First-principles data

| Formula | Symmetry | Case | Theory | Remark | Result |
|---|---|---|---|---|---|
| NbPt2(1 0 0) surface | No. 71 | film 7.0 angstroms in thickness | DFT-r2SCAN | - | E_surf 2.40 J/m^2 |
| Cs2BaCd2Se4 | No. 12 | - | DFT-r2SCAN | - | average volume per atom 35.8 Å³ per atom |
| AgBrCl | - | V_Ag^{0} center in a sheet, 36 atoms per supercell, pure elements as reference | DFT-r2SCAN | - | E_form 1.69 eV |
| Ta3V3Pt2 | No. 155 | - | DFT (LDA) | - | DOS within ~0.4 eV of EF 1.169 states/eV per atom |
| SrMgAgSn2(1 0 0) surface | No. 119 | film 9.2 angstroms in thickness | DFT-HSE06 | doubtful | work function 3.57 eV |
| Hf3Te2 | I4/mmm | V substituting for Hf (10-fold site), 1 in 15 | r2SCAN+D3(BJ) | - | a-axis length 3.671 Å; lattice constant c 18.09 Å; average of the 10 shortest interatomic distances from the doping site 3.007 Å; per-atom volume change ΔV/V0 -1.064 % |
| CoPdNi4 | P3m1 | (11-20) surface, 7.6 Å film | DFT-PBEsol | - | E_surf 2.33 J/m^2 |
| Nb2WRh3Al6 | No. 65 | - | DFT-HSE06 | - | aggregate compressional wave velocity VP 6.309 km s⁻¹; speed of sound (shear waves, polycrystal) 3.464 km s⁻¹; Debye temperature from elastic constants 471.0 K |
| MgHfTiO5 | Cmc21 | - | DFT-PBEsol | - | hole conductivity effective mass (directional harmonic mean) 1.054 m_e; mixing energy relative to MgTi2O5 and MgHf2O5 in the Cmcm structure 11.31 meV atom⁻¹ |
| Zr4Ti2Ni9 | No. 8 | - | DFT-r2SCAN | - | DOS within ~0.4 eV of EF 0.761 states/eV per atom |
| SrCu2In5(0 0 1) surface | No. 12 | film 8.1 angstroms in thickness | DFT-r2SCAN | - | E_surf 0.70 J/m^2 |
| W3GeSi5 | - | slab model of the (110) surface, thickness of about 9 Å, with substitution of the outermost Ge by Sn | DFT-HSE06 | - | DOS within ~0.2 eV of EF 0.315 states/eV per atom |
| CrB-type niobium monoboride | - | O_B center, 1-in-14 replacement | DFT-PBEsol | - | DOS within ~0.4 eV of EF 0.307 states/eV per atom |
| Mg12PtIn3 | No. 123 | Cd_In center (site 2 of 2), 1-in-6 replacement | AM05 | - | DOS within ~0.4 eV of EF 0.409 states/eV per atom |
| Ti2PtNiAl2 | No. 187 | Ti_Pt^{0} center, 36 atoms per supercell, pure elements as reference | TM | doubtful: it includes the strain energy of another functional's geometry | E_form 2.02 eV |
| MgPb3S3Se | No. 160 | - | DFT-r2SCAN | - | calculated width of the largest electronic gap close to EF 0.566 eV; calculated E_LUMO − E_HOMO 0.566 eV |
| HfTaCN(11-20) surface | No. 166 | film 6.3 angstroms in thickness | HISS | - | calculated energy band gap 0.00 eV |
| RuO2 | P42/mnm | (100) surface, 6.7 Å film | DFT-PBEsol | - | E_surf 1.69 J/m^2 |
| Hg2Zn5Se7 | No. 44 | Cu_Hg center, 1-in-4 replacement | DFT-PBEsol | doubtful: the moment doesn't fit the electron count, so bands are partly filled on this k-mesh | net magnetic moment of the simulation cell (spin only) 0.513 μ_B; maximum spin magnetic moment on a single atom 0.132 μ_B |
| Sc6OsTe2 | P-62m | P substituting for Te, 1 in 6 | SG4 | - | DOS within ~0.4 eV of EF 0.903 states/eV per atom |
| RhCo8 | No. 139 | - | DFT-r2SCAN | doubtful: it includes the strain energy of another functional's geometry | ΔHf 0.00 eV per atom |
| CaYZn10 | Pmmm | neutral Ca interstitial, 24-atom cell | DFT-r2SCAN | - | DOS within ~0.4 eV of EF 0.253 states/eV per atom |
| Ta2MoO6 | No. 136 | - | PET-MAD-S 1.6 (machine-learned potential) | - | minimum optical phonon frequency ω_min at the Γ point (imaginary modes negative) 79.17 cm-1 |
| Pt3Ag | No. 139 | - | DFT-PBEsol | - | DOS within ~0.4 eV of EF 1.099 states/eV per atom |
| Mg3Cd3S5Se | No. 6 | Bi_Mg center (site 3 of 3), 1-in-6 replacement | r2SCAN+rVV10 | - | net magnetic moment of the simulation cell (spin only) 1 μ_B; maximum spin magnetic moment on a single atom 0.277 μ_B |
| TaRu2In | P4/mmm | (110) surface, 6.7 Å film | DFT-PBEsol | - | work function 4.69 eV |
| Ti6PdAu | No. 200 | Zn_Pd center, 1-in-4 replacement | MS-PBEl | doubtful: it includes the strain energy of another functional's geometry | ΔE_sub 0.94 eV |
| Fe3Co5 | I4/mmm | - | DFT-PBEsol | - | aggregate compressional wave velocity VP 5.932 km s⁻¹; speed of sound (shear waves, polycrystal) 2.999 km s⁻¹; Debye temperature from elastic constants 453.7 K |
| triclinic CaSi2O5 | - | substitutional vanadium impurity at the Si site (site 5 of 5), 1-in-8 replacement | DFT-PBEsol | - | net magnetic moment of the simulation cell (spin only) 1 μ_B; maximum spin magnetic moment on a single atom 0.732 μ_B |
| GeZrSSe3 | No. 1 | - | r2SCAN+rVV10 | - | average volume per atom 24.9 Å³ per atom |
| MgTi2Sn | No. 123 | Pb_Mg center, 1-in-8 replacement | WC | doubtful: it includes the strain energy of another functional's geometry | ΔE_sub 0.43 eV |
| Ca8CuNi3 | No. 6 | - | DFT-r2SCAN | - | DOS within ~0.4 eV of EF 0.745 states/eV per atom; mixing energy relative to Ca2Ni and Ca2Cu in the Pnma structure -0.365 meV atom⁻¹ |